Simulation summary

Q: What does r2SCAN give for Sc4Ti3O12 (P1)?
A: The maximum longitudinal piezoelectric stress coefficient is 2.77 C m⁻², the maximum longitudinal piezoelectric strain coefficient is 15.5 pC/N, the highest piezoelectric d constant for shear deformation is 18.5 pC/N, the magnitude of the piezoelectric charge constant under hydrostatic pressure is 8.8 pC/N, the largest longitudinal piezoelectric voltage constant is 51.0 mV m/N and the maximum piezoelectric coupling k² for the thickness mode is 10.7 %.

Task: estimate the r²SCAN+rVV10 and r²SCAN result for orthorhombic Na2HPO3·5H2O (#31).
Answer: maximum longitudinal piezoelectric stress coefficient 0.21 C m⁻², maximum longitudinal piezoelectric strain coefficient 4.8 pC/N, highest piezoelectric d constant for shear deformation 8.1 pC/N, magnitude of the piezoelectric charge constant under hydrostatic pressure 3.4 pC/N, largest longitudinal piezoelectric voltage constant 118 mV m/N and maximum piezoelectric coupling k² for the thickness mode 1.8 %

Q: What does r2SCAN give for monoclinic BaBeSiO4 (#8)?
A: The maximum longitudinal piezoelectric stress coefficient is 0.76 C m⁻², the magnitude of the piezoelectric charge constant under hydrostatic pressure is 3.3 pC/N and the maximum piezoelectric coupling k² for the thickness mode is 3.5 %.

Task: estimate the r²SCAN+U and HSE06 result for monoclinic BaMo2O3(PO4)(P2O7) (#9).
Answer: maximum longitudinal piezoelectric stress coefficient 0.21 C m⁻², maximum longitudinal piezoelectric strain coefficient 2.8 pC/N, highest piezoelectric d constant for shear deformation 3.3 pC/N, magnitude of the piezoelectric charge constant under hydrostatic pressure 1.7 pC/N, largest longitudinal piezoelectric voltage constant 26.8 mV m/N and maximum piezoelectric coupling k² for the thickness mode 0.4 %

Task: estimate the r2SCAN result for trigonal Sr3Ga3SbSi2O14 (#150).
Answer: maximum longitudinal piezoelectric stress coefficient 0.41 C m⁻², maximum longitudinal piezoelectric strain coefficient 4.7 pC/N, highest piezoelectric d constant for shear deformation 9.4 pC/N, magnitude of the piezoelectric charge constant under hydrostatic pressure 0.0 pC/N, largest longitudinal piezoelectric voltage constant 47.7 mV m/N and maximum piezoelectric coupling k² for the thickness mode 1.1 %

Q: What does r2SCAN give for orthorhombic KSr4(BO3)3 (#40)?
A: The maximum longitudinal piezoelectric stress coefficient is 0.15 C m⁻², the maximum longitudinal piezoelectric strain coefficient is 1.2 pC/N, the highest piezoelectric d constant for shear deformation is 3.3 pC/N, the magnitude of the piezoelectric charge constant under hydrostatic pressure is 0.4 pC/N, the largest longitudinal piezoelectric voltage constant is 15.5 mV m/N and the maximum piezoelectric coupling k² for the thickness mode is 0.2 %.

Task: estimate the r²SCAN and HSE06 result for GaMoSbO6 (P42nm).
Answer: maximum longitudinal piezoelectric stress coefficient 0.03 C m⁻², maximum longitudinal piezoelectric strain coefficient 0.1 pC/N, highest piezoelectric d constant for shear deformation 0.3 pC/N, magnitude of the piezoelectric charge constant under hydrostatic pressure 0.1 pC/N, largest longitudinal piezoelectric voltage constant 1.0 mV m/N and maximum piezoelectric coupling k² for the thickness mode 0.0 %

Q: What does r2SCAN give for orthorhombic Ca2GaAlO5 (#46)?
A: The maximum longitudinal piezoelectric stress coefficient is 0.76 C m⁻², the maximum longitudinal piezoelectric strain coefficient is 4.8 pC/N, the highest piezoelectric d constant for shear deformation is 8.7 pC/N, the magnitude of the piezoelectric charge constant under hydrostatic pressure is 0.8 pC/N, the largest longitudinal piezoelectric voltage constant is 35.5 mV m/N and the maximum piezoelectric coupling k² for the thickness mode is 1.7 %.

Task: estimate the r²SCAN+rVV10 and r²SCAN result for hexagonal Sr4OI6 (#186).
Answer: maximum longitudinal piezoelectric stress coefficient 0.08 C m⁻², maximum longitudinal piezoelectric strain coefficient 2.2 pC/N, highest piezoelectric d constant for shear deformation 2.4 pC/N, magnitude of the piezoelectric charge constant under hydrostatic pressure 1.0 pC/N, largest longitudinal piezoelectric voltage constant 30.2 mV m/N and maximum piezoelectric coupling k² for the thickness mode 0.2 %

Task: estimate the r2SCAN result for monoclinic Sr8PtSi2O14 (#5).
Answer: maximum longitudinal piezoelectric stress coefficient 0.82 C m⁻², magnitude of the piezoelectric charge constant under hydrostatic pressure 2.4 pC/N, largest longitudinal piezoelectric voltage constant 84.4 mV m/N, largest effective e31 of a substrate-clamped film 1.15 C m⁻² and energy-harvesting figure of merit FOM_max 9.2 GPa

Task: estimate the r2SCAN result for tetragonal Cs3Ta(O2)4 (cesium tetraperoxotantalate) (#121).
Answer: maximum longitudinal piezoelectric stress coefficient 0.12 C m⁻², maximum longitudinal piezoelectric strain coefficient 7.0 pC/N, highest piezoelectric d constant for shear deformation 23.5 pC/N, magnitude of the piezoelectric charge constant under hydrostatic pressure 0.0 pC/N, largest longitudinal piezoelectric voltage constant 97.3 mV m/N and maximum piezoelectric coupling k² for the thickness mode 0.5 %

Q: What does r²SCAN+U give for NiP2O7 (P21)?
A: The maximum longitudinal piezoelectric stress coefficient is 0.45 C m⁻², the maximum longitudinal piezoelectric strain coefficient is 4.1 pC/N, the highest piezoelectric d constant for shear deformation is 8.9 pC/N, the magnitude of the piezoelectric charge constant under hydrostatic pressure is 0.7 pC/N, the largest longitudinal piezoelectric voltage constant is 43.2 mV m/N and the maximum piezoelectric coupling k² for the thickness mode is 1.5 %.

Q: What does r2SCAN give for Ga4As3P (P-43m)?
A: The maximum longitudinal piezoelectric stress coefficient is 0.25 C m⁻², the maximum longitudinal piezoelectric strain coefficient is 2.0 pC/N, the highest piezoelectric d constant for shear deformation is 3.5 pC/N, the magnitude of the piezoelectric charge constant under hydrostatic pressure is 0.0 pC/N, the largest longitudinal piezoelectric voltage constant is 17.4 mV m/N and the maximum piezoelectric coupling k² for the thickness mode is 0.3 %.

Q: What does r²SCAN and PBEsol+U give for defect chalcopyrite cobalt thiogallate?
A: The maximum longitudinal piezoelectric stress coefficient is 0.09 C m⁻², the maximum longitudinal piezoelectric strain coefficient is 1.2 pC/N, the highest piezoelectric d constant for shear deformation is 2.4 pC/N, the magnitude of the piezoelectric charge constant under hydrostatic pressure is 0.0 pC/N, the largest longitudinal piezoelectric voltage constant is 14.5 mV m/N and the maximum piezoelectric coupling k² for the thickness mode is 0.1 %.

Task: estimate the r²SCAN+rVV10 and r²SCAN result for orthorhombic Rb4Al2S5 (#33).
Answer: maximum longitudinal piezoelectric stress coefficient 0.18 C m⁻², magnitude of the piezoelectric charge constant under hydrostatic pressure 1.3 pC/N, largest effective e31 of a substrate-clamped film 0.31 C m⁻² and energy-harvesting figure of merit FOM_max 1.4 GPa

Task: estimate the r²SCAN+rVV10 and r²SCAN result for rhombohedral Zn3Al2Te6 (#146).
Answer: maximum longitudinal piezoelectric stress coefficient 0.10 C m⁻², maximum longitudinal piezoelectric strain coefficient 2.0 pC/N, highest piezoelectric d constant for shear deformation 3.5 pC/N, magnitude of the piezoelectric charge constant under hydrostatic pressure 1.6 pC/N, largest longitudinal piezoelectric voltage constant 23.2 mV m/N and maximum piezoelectric coupling k² for the thickness mode 0.2 %

Task: estimate the r²SCAN+rVV10 and r²SCAN result for tetragonal MgHgTe2 (#115).
Answer: maximum longitudinal piezoelectric stress coefficient 0.13 C m⁻², maximum longitudinal piezoelectric strain coefficient 3.5 pC/N, highest piezoelectric d constant for shear deformation 8.4 pC/N, magnitude of the piezoelectric charge constant under hydrostatic pressure 0.0 pC/N, largest longitudinal piezoelectric voltage constant 29.7 mV m/N and maximum piezoelectric coupling k² for the thickness mode 0.2 %

Q: What does r²SCAN and HSE06 give for orthorhombic Lu2Cu2O5 (#33)?
A: The maximum longitudinal piezoelectric stress coefficient is 0.08 C m⁻², the maximum longitudinal piezoelectric strain coefficient is 0.2 pC/N, the highest piezoelectric d constant for shear deformation is 0.5 pC/N, the magnitude of the piezoelectric charge constant under hydrostatic pressure is 0.7 pC/N, the largest longitudinal piezoelectric voltage constant is 2.1 mV m/N and the maximum piezoelectric coupling k² for the thickness mode is 0.0 %.

Task: estimate the r2SCAN result for tetragonal Cu4TiSe4 (#121).
Answer: maximum longitudinal piezoelectric stress coefficient 0.11 C m⁻², maximum longitudinal piezoelectric strain coefficient 1.6 pC/N, highest piezoelectric d constant for shear deformation 4.0 pC/N, magnitude of the piezoelectric charge constant under hydrostatic pressure 0.0 pC/N, largest longitudinal piezoelectric voltage constant 16.9 mV m/N and maximum piezoelectric coupling k² for the thickness mode 0.1 %

Q: What does r²SCAN+rVV10 and r²SCAN give for hexagonal CdS (cadmium sulphide) (#186)?
A: The maximum longitudinal piezoelectric stress coefficient is 0.45 C m⁻², the maximum longitudinal piezoelectric strain coefficient is 9.5 pC/N, the highest piezoelectric d constant for shear deformation is 15.1 pC/N, the magnitude of the piezoelectric charge constant under hydrostatic pressure is 0.1 pC/N, the largest longitudinal piezoelectric voltage constant is 111 mV m/N and the maximum piezoelectric coupling k² for the thickness mode is 2.6 %.

Task: estimate the r²SCAN+U and HSE06 result for monoclinic CaLaMnNbO6 (#7).
Answer: maximum longitudinal piezoelectric stress coefficient 0.52 C m⁻², maximum longitudinal piezoelectric strain coefficient 4.0 pC/N, highest piezoelectric d constant for shear deformation 5.9 pC/N, magnitude of the piezoelectric charge constant under hydrostatic pressure 1.2 pC/N, largest longitudinal piezoelectric voltage constant 12.4 mV m/N and maximum piezoelectric coupling k² for the thickness mode 0.4 %

Q: What does r2SCAN give for orthorhombic Li3GaSiO5 (#33)?
A: The maximum longitudinal piezoelectric stress coefficient is 1.02 C m⁻², the maximum longitudinal piezoelectric strain coefficient is 8.4 pC/N, the highest piezoelectric d constant for shear deformation is 10.7 pC/N, the magnitude of the piezoelectric charge constant under hydrostatic pressure is 0.7 pC/N, the largest longitudinal piezoelectric voltage constant is 114 mV m/N and the maximum piezoelectric coupling k² for the thickness mode is 9.1 %.

Task: estimate the r²SCAN+rVV10 and r²SCAN result for tetragonal SnSe2 (tin(IV) selenide) (#122).
Answer: maximum longitudinal piezoelectric stress coefficient 0.07 C m⁻², maximum longitudinal piezoelectric strain coefficient 3.1 pC/N, highest piezoelectric d constant for shear deformation 15.9 pC/N, magnitude of the piezoelectric charge constant under hydrostatic pressure 0.0 pC/N, largest longitudinal piezoelectric voltage constant 30.9 mV m/N and maximum piezoelectric coupling k² for the thickness mode 0.1 %

Task: estimate the r²SCAN+U and HSE06 result for monoclinic MnP4O12 (#4).
Answer: maximum longitudinal piezoelectric stress coefficient 0.16 C m⁻², maximum longitudinal piezoelectric strain coefficient 3.0 pC/N, highest piezoelectric d constant for shear deformation 4.1 pC/N, magnitude of the piezoelectric charge constant under hydrostatic pressure 2.9 pC/N, largest longitudinal piezoelectric voltage constant 60.6 mV m/N and maximum piezoelectric coupling k² for the thickness mode 0.7 %

Task: estimate the r²SCAN+U and HSE06 result for low-temperature 2H-barium manganite.
Answer: maximum longitudinal piezoelectric stress coefficient 1.52 C m⁻², maximum longitudinal piezoelectric strain coefficient 7.4 pC/N, highest piezoelectric d constant for shear deformation 4.2 pC/N, magnitude of the piezoelectric charge constant under hydrostatic pressure 10.5 pC/N, largest longitudinal piezoelectric voltage constant 17.9 mV m/N and largest effective e31 of a substrate-clamped film 0.32 C m⁻²

Q: What does r2SCAN give for orthorhombic LaHfO2N (lanthanum hafnium oxynitride) (#24)?
A: The maximum longitudinal piezoelectric stress coefficient is 0.53 C m⁻², the maximum longitudinal piezoelectric strain coefficient is 2.9 pC/N, the highest piezoelectric d constant for shear deformation is 9.6 pC/N, the magnitude of the piezoelectric charge constant under hydrostatic pressure is 0.0 pC/N, the largest longitudinal piezoelectric voltage constant is 7.7 mV m/N and the maximum piezoelectric coupling k² for the thickness mode is 0.2 %.

Task: estimate the r²SCAN+rVV10 and r²SCAN result for tetragonal Na4SnSe4 (#114).
Answer: maximum longitudinal piezoelectric stress coefficient 0.16 C m⁻², magnitude of the piezoelectric charge constant under hydrostatic pressure 0.0 pC/N, maximum piezoelectric coupling k² for the thickness mode 0.9 %, largest effective e31 of a substrate-clamped film 0.26 C m⁻² and energy-harvesting figure of merit FOM_max 0.9 GPa

Task: estimate the r²SCAN+rVV10 and r²SCAN result for AgIn3P2Se2 (P-4m2).
Answer: maximum longitudinal piezoelectric stress coefficient 0.20 C m⁻², maximum longitudinal piezoelectric strain coefficient 4.1 pC/N, highest piezoelectric d constant for shear deformation 8.2 pC/N, magnitude of the piezoelectric charge constant under hydrostatic pressure 0.0 pC/N, largest longitudinal piezoelectric voltage constant 37.8 mV m/N and maximum piezoelectric coupling k² for the thickness mode 0.4 %

Q: What does r2SCAN give for monoclinic AgZnGaS3 (#8)?
A: The maximum longitudinal piezoelectric stress coefficient is 0.27 C m⁻², the maximum longitudinal piezoelectric strain coefficient is 3.5 pC/N, the highest piezoelectric d constant for shear deformation is 6.8 pC/N, the magnitude of the piezoelectric charge constant under hydrostatic pressure is 0.2 pC/N, the largest longitudinal piezoelectric voltage constant is 44.5 mV m/N and the maximum piezoelectric coupling k² for the thickness mode is 0.7 %.

Q: What does r²SCAN+rVV10 and r²SCAN give for rhombohedral PbSnTe2 (#160)?
A: The maximum longitudinal piezoelectric stress coefficient is 2.77 C m⁻², the maximum longitudinal piezoelectric strain coefficient is 80.2 pC/N, the highest piezoelectric d constant for shear deformation is 88.1 pC/N, the magnitude of the piezoelectric charge constant under hydrostatic pressure is 60.6 pC/N, the largest longitudinal piezoelectric voltage constant is 133 mV m/N and the maximum piezoelectric coupling k² for the thickness mode is 33.3 %.

Task: estimate the r²SCAN+rVV10 and r²SCAN result for Ba2InGaS5 (Cmc21).
Answer: maximum longitudinal piezoelectric stress coefficient 0.23 C m⁻², magnitude of the piezoelectric charge constant under hydrostatic pressure 1.2 pC/N, largest longitudinal piezoelectric voltage constant 164 mV m/N, maximum piezoelectric coupling k² for the thickness mode 0.6 %, largest effective e31 of a substrate-clamped film 0.59 C m⁻² and energy-harvesting figure of merit FOM_max 3.0 GPa

Q: What does r2SCAN give for Cs2LiAsO4 (Cmc21)?
A: The maximum longitudinal piezoelectric stress coefficient is 0.04 C m⁻², the maximum longitudinal piezoelectric strain coefficient is 2.8 pC/N, the highest piezoelectric d constant for shear deformation is 6.8 pC/N, the magnitude of the piezoelectric charge constant under hydrostatic pressure is 0.5 pC/N, the largest longitudinal piezoelectric voltage constant is 37.8 mV m/N and the maximum piezoelectric coupling k² for the thickness mode is 0.1 %.